Computed values

Q: What does r²SCAN give for Ca3GeO (space group Pnma) (at 300 K)?
A: The third- to second-order force ratio F<sub>3</sub>/F<sub>2</sub> in percent at classical thermal displacements is 15, the % of heat-carrying phonon scattering from 4ph processes is 15 and the coherence contribution to lattice thermal conductivity in percent is 15.

Task: estimate the r²SCAN result for CuMg<sub>2</sub>AlSe<sub>4</sub> (space group I-42m, tetragonal) (600 K).
Answer: third- to second-order force ratio F<sub>3</sub>/F<sub>2</sub> in percent at classical thermal displacements 30, % of heat-carrying phonon scattering from 4ph processes 28 and coherence contribution to lattice thermal conductivity in percent 8

Q: What does r2SCAN+U give for LaNiB3O7 (space group Cmme) (at 300 K)?
A: The third- to second-order force ratio F<sub>3</sub>/F<sub>2</sub> in percent at classical thermal displacements is 11, the % of heat-carrying phonon scattering from 4ph processes is 6 and the coherence contribution to lattice thermal conductivity in percent is 5.

Task: estimate the r²SCAN result for beta-MoB<sub>2</sub> (600 K).
Answer: third- to second-order force ratio F<sub>3</sub>/F<sub>2</sub> in percent at classical thermal displacements 18, % of heat-carrying phonon scattering from 4ph processes 4 and coherence contribution to lattice thermal conductivity in percent 1

Task: estimate the r2SCAN+rVV10 result for ordered MgTe<sub>0.8</sub>S<sub>0.2</sub> (space group I-4m2, tetragonal) (300 K).
Answer: third- to second-order force ratio F<sub>3</sub>/F<sub>2</sub> in percent at classical thermal displacements 22, % of heat-carrying phonon scattering from 4ph processes 16 and coherence contribution to lattice thermal conductivity in percent 1

Q: What does r²SCAN give for Ba2PN3 (space group P-1) (at 300 K)?
A: The third- to second-order force ratio F<sub>3</sub>/F<sub>2</sub> in percent at classical thermal displacements is 15, the % of heat-carrying phonon scattering from 4ph processes is 13 and the coherence contribution to lattice thermal conductivity in percent is 11.

Task: estimate the r²SCAN result for SrAl<sub>2</sub>Ge<sub>2</sub>O<sub>8</sub> (space group P-3, trigonal) (600 K).
Answer: third- to second-order force ratio F<sub>3</sub>/F<sub>2</sub> in percent at classical thermal displacements 22, % of heat-carrying phonon scattering from 4ph processes 24 and coherence contribution to lattice thermal conductivity in percent 18

Q: What does r²SCAN give for Cu<sub>11</sub>V<sub>6</sub>O<sub>26</sub> (space group P-1, triclinic) (600 K)?
A: The third- to second-order force ratio F<sub>3</sub>/F<sub>2</sub> in percent at classical thermal displacements is 24, the % of heat-carrying phonon scattering from 4ph processes is 23 and the coherence contribution to lattice thermal conductivity in percent is 57.

Task: estimate the r²SCAN result for chalcocyanite (CuSO<sub>4</sub>) (300 K).
Answer: third- to second-order force ratio F<sub>3</sub>/F<sub>2</sub> in percent at classical thermal displacements 14, % of heat-carrying phonon scattering from 4ph processes 20 and coherence contribution to lattice thermal conductivity in percent 15

Task: estimate the r²SCAN result for AgGa<sub>5</sub>Se<sub>4</sub>S<sub>4</sub> (space group P-42m, tetragonal) (300 K).
Answer: third- to second-order force ratio F<sub>3</sub>/F<sub>2</sub> in percent at classical thermal displacements 18, % of heat-carrying phonon scattering from 4ph processes 16 and coherence contribution to lattice thermal conductivity in percent 5

Task: estimate the r²SCAN result for LiF (300 K).
Answer: third- to second-order force ratio F<sub>3</sub>/F<sub>2</sub> in percent at classical thermal displacements 18, % of heat-carrying phonon scattering from 4ph processes 22 and coherence contribution to lattice thermal conductivity in percent 2

Task: estimate the r²SCAN result for NbFeRuAl (space group F-43m, cubic) (300 K).
Answer: third- to second-order force ratio F<sub>3</sub>/F<sub>2</sub> in percent at classical thermal displacements 9, % of heat-carrying phonon scattering from 4ph processes 4 and coherence contribution to lattice thermal conductivity in percent 0.00

Task: estimate the r²SCAN result for Zr<sub>3</sub>Ni<sub>4</sub>Sb<sub>2</sub>As<sub>2</sub> (space group I-42m, tetragonal) (300 K).
Answer: third- to second-order force ratio F<sub>3</sub>/F<sub>2</sub> in percent at classical thermal displacements 14, % of heat-carrying phonon scattering from 4ph processes 4 and coherence contribution to lattice thermal conductivity in percent 3

Task: estimate the r²SCAN result for GeAs<sub>2</sub>O<sub>7</sub> (space group P-1, triclinic) (300 K).
Answer: third- to second-order force ratio F<sub>3</sub>/F<sub>2</sub> in percent at classical thermal displacements 14, % of heat-carrying phonon scattering from 4ph processes 16 and coherence contribution to lattice thermal conductivity in percent 5

Task: estimate the r²SCAN result for MgSnN2 (space group Pna21) (at 300 K).
Answer: third- to second-order force ratio F<sub>3</sub>/F<sub>2</sub> in percent at classical thermal displacements 15, % of heat-carrying phonon scattering from 4ph processes 3 and coherence contribution to lattice thermal conductivity in percent 0.00

Task: estimate the r²SCAN result for LiTaO<sub>2</sub> (space group P6<sub>3</sub>/mmc, hexagonal) (600 K).
Answer: third- to second-order force ratio F<sub>3</sub>/F<sub>2</sub> in percent at classical thermal displacements 17, % of heat-carrying phonon scattering from 4ph processes 15 and coherence contribution to lattice thermal conductivity in percent 2

Task: estimate the r²SCAN result for ferroelectric LiNbO<sub>3</sub> (space group R3c, rhombohedral) (300 K).
Answer: third- to second-order force ratio F<sub>3</sub>/F<sub>2</sub> in percent at classical thermal displacements 16, % of heat-carrying phonon scattering from 4ph processes 7 and coherence contribution to lattice thermal conductivity in percent 10

Q: What does r²SCAN give for Ba<sub>6</sub>PtTi<sub>5</sub>O<sub>18</sub> (space group P3m1, trigonal) (600 K)?
A: The third- to second-order force ratio F<sub>3</sub>/F<sub>2</sub> in percent at classical thermal displacements is 20, the % of heat-carrying phonon scattering from 4ph processes is 22 and the coherence contribution to lattice thermal conductivity in percent is 53.

Q: What does r²SCAN give for BiSc<sub>3</sub>S<sub>6</sub> (space group P2<sub>1</sub>/m, monoclinic) (300 K)?
A: The third- to second-order force ratio F<sub>3</sub>/F<sub>2</sub> in percent at classical thermal displacements is 17, the % of heat-carrying phonon scattering from 4ph processes is 10 and the coherence contribution to lattice thermal conductivity in percent is 24.

Q: What does r2SCAN+rVV10 give for Sr2CaS3 (space group P-3m1) (at 300 K)?
A: The third- to second-order force ratio F<sub>3</sub>/F<sub>2</sub> in percent at classical thermal displacements is 17, the % of heat-carrying phonon scattering from 4ph processes is 7 and the coherence contribution to lattice thermal conductivity in percent is 1.

Q: What does r²SCAN give for sinoite (Si<sub>2</sub>ON<sub>2</sub>) (600 K)?
A: The third- to second-order force ratio F<sub>3</sub>/F<sub>2</sub> in percent at classical thermal displacements is 16, the % of heat-carrying phonon scattering from 4ph processes is 11 and the coherence contribution to lattice thermal conductivity in percent is 1.

Task: estimate the r²SCAN result for Sr<sub>3</sub>Cu<sub>2</sub>Zn<sub>2</sub>As<sub>4</sub> (space group P-3m1, trigonal) (300 K).
Answer: third- to second-order force ratio F<sub>3</sub>/F<sub>2</sub> in percent at classical thermal displacements 22, % of heat-carrying phonon scattering from 4ph processes 6 and coherence contribution to lattice thermal conductivity in percent 3

Task: estimate the r2SCAN+U result for Mg<sub>2</sub>NbMoO<sub>6</sub> (space group R3, rhombohedral) (600 K).
Answer: third- to second-order force ratio F<sub>3</sub>/F<sub>2</sub> in percent at classical thermal displacements 22, % of heat-carrying phonon scattering from 4ph processes 11 and coherence contribution to lattice thermal conductivity in percent 16

Q: What does r²SCAN give for PbO<sub>2</sub> (space group Pnma, orthorhombic) (600 K)?
A: The third- to second-order force ratio F<sub>3</sub>/F<sub>2</sub> in percent at classical thermal displacements is 23, the % of heat-carrying phonon scattering from 4ph processes is 10 and the coherence contribution to lattice thermal conductivity in percent is 21.

Q: What does r²SCAN give for SrZnAsO (space group P-3m1, trigonal) (600 K)?
A: The third- to second-order force ratio F<sub>3</sub>/F<sub>2</sub> in percent at classical thermal displacements is 27, the % of heat-carrying phonon scattering from 4ph processes is 11 and the coherence contribution to lattice thermal conductivity in percent is 7.

Task: estimate the r²SCAN result for BiMgO3 (space group R3) (at 600 K).
Answer: third- to second-order force ratio F<sub>3</sub>/F<sub>2</sub> in percent at classical thermal displacements 22, % of heat-carrying phonon scattering from 4ph processes 11 and coherence contribution to lattice thermal conductivity in percent 32

Task: estimate the r2SCAN+U result for Ba<sub>3</sub>NiSb<sub>2</sub>O<sub>9</sub> (space group P6<sub>3</sub>/mmc, hexagonal) (300 K).
Answer: third- to second-order force ratio F<sub>3</sub>/F<sub>2</sub> in percent at classical thermal displacements 16, % of heat-carrying phonon scattering from 4ph processes 17 and coherence contribution to lattice thermal conductivity in percent 16

Q: What does r²SCAN give for sulvanite-type Cu<sub>3</sub>TaS<sub>4</sub> (300 K)?
A: The third- to second-order force ratio F<sub>3</sub>/F<sub>2</sub> in percent at classical thermal displacements is 18, the % of heat-carrying phonon scattering from 4ph processes is 11 and the coherence contribution to lattice thermal conductivity in percent is 2.

Q: What does r²SCAN give for SrZrTeO<sub>6</sub> (space group P312, trigonal) (300 K)?
A: The third- to second-order force ratio F<sub>3</sub>/F<sub>2</sub> in percent at classical thermal displacements is 14, the % of heat-carrying phonon scattering from 4ph processes is 6 and the coherence contribution to lattice thermal conductivity in percent is 3.

Task: estimate the r2SCAN+rVV10 result for CrGeS<sub>3</sub> (space group P2<sub>1</sub>/m, monoclinic) (300 K).
Answer: third- to second-order force ratio F<sub>3</sub>/F<sub>2</sub> in percent at classical thermal displacements 17, % of heat-carrying phonon scattering from 4ph processes 13 and coherence contribution to lattice thermal conductivity in percent 1

Task: estimate the r2SCAN+rVV10 result for CuAlGeTe<sub>4</sub> (space group I-4, tetragonal) (300 K).
Answer: third- to second-order force ratio F<sub>3</sub>/F<sub>2</sub> in percent at classical thermal displacements 19, % of heat-carrying phonon scattering from 4ph processes 9 and coherence contribution to lattice thermal conductivity in percent 1

Q: What does r²SCAN give for Mg6Se5S (space group C2/m) (at 300 K)?
A: The third- to second-order force ratio F<sub>3</sub>/F<sub>2</sub> in percent at classical thermal displacements is 20 and the % of heat-carrying phonon scattering from 4ph processes is 11.